Simulation summary

tungsten mononitride (WN) [P63mc], (10-10) slab, 5.1 Å film; rev-vdW-DF2 (remark: doubtful: it includes the strain energy of another functional's geometry); surface energy σ: 1.51 J/m²
ordered AgI0.5Br0.5 [P4/mmm]; AM05; computed band-gap energy: 0.30 eV
molybdenum monophosphide (MoP) [P3m1]; AM05; electronic density of states near the Fermi level (within about 0.4 eV): 0.402 states/eV per atom
In3AlAs3Bi [Amm2], Se atom occupying a Bi lattice site, 1 in 4; DFT (PBEsol); ΔE_sub: -1.42 eV
Ta2NbN3 [P-62c], (10-10) slab, 4.5 Å film; DFT (PBE); surface energy σ: 3.11 J/m²
ordered K0.5Na0.5Ta0.5Nb0.5O3 [Pmmm]; revPBE; atomic volume: 13.0 Å3/atom
PdNi [R-3m], (11-20) surface, 4.0 Å film; DFT (PBE); total magnetic moment per atom: 0.59 μB per atom
chalcopyrite CGSe; DFT (PBEsol); computed energy separation between the highest filled and lowest empty states: 0.139 eV
AgAl4 [R-3m]; vdW-DF2; electronic density of states near the Fermi level (within about 0.2 eV): 0.312 states/eV per atom
zinc tantalate (ZnTa2O6) [C2], (001) slab, 11.7 Å film; PET-OMAD-S+D3(BJ) (machine-learned potential); surface energy σ: 1.68 J/m²
Sc2BiSbSe4Te2 [Cm], nanosheet, 2 layers; PBE+D3(BJ) (remark: doubtful); WF: 3.21 eV
alpha-dibismuth triselenide, nanosheet, 3 layers; DFT-LDA; conduction band minimum below the vacuum level: 5.48 eV
CuPt-ordered In0.5Al0.5P [R3m], (11-20) slab, 6.1 Å film; HSE06@PBE; computed direct band gap: 1.307 eV; vs measured: In0.5Al0.5P (alloy, F-43m): smallest direct gap 2.61 eV (film, 6e+17 carriers per cm³, p-type cladding layer in laser structure, photoreflectance)
AlBN2 [Cm], (010) slab, 5.4 Å film; HSE06@PBE; conduction band minimum below the vacuum level: 2.61 eV
GaAl2P2N [Imm2]; PBE0@PBE; computed band-gap energy: 2.23 eV
thallium arsenic selenide (Tl3AsSe3) [R3m], (11-20) slab, 9.8 Å film; WC (remark: doubtful: it includes the strain energy of another functional's geometry); surface energy σ: 0.29 J/m²
vacancy-ordered double perovskite cesium hexachlorotungstate(IV) [Fm-3m], (110) slab, 3.6 Å film; DFT (PBEsol); WF: 3.99 eV
Sn3GeS5Se3, sheet; HSE06 hybrid DFT; computed band-gap energy: 1.43 eV
ordered WTe1.5S0.5, nanosheet; HSE06 hybrid DFT (remark: doubtful: the step to a band edge, which was taken from another method's bands, may not hold here); IP: 4.99 eV
Hf3CN2 [Immm]; LAK; computed band-gap energy: 0.00 eV
h-zirconium ruthenium phosphide [P-62m], As atom occupying a P lattice site (next to 3 Ru and 6 Zr), 16.7% As; DFT (PBEsol); electronic density of states near the Fermi level (within about 0.4 eV): 0.537 states/eV per atom
RuPt [P-6m2]; r2SCAN+rVV10 (remark: doubtful: it includes the strain energy of another functional's geometry); E_form: 0.14 eV/atom
PVO4 [I-4], (100) slab, 5.2 Å film; WC; IP: 5.64 eV
HfSn3O8 [Pmmm], neutral Sn vacancy defect (site 1 of 3), 24-atom cell; DFT (PBE); total magnetization of the cell: 3.97 μB; maximum spin magnetic moment on a single atom: 0.479 μB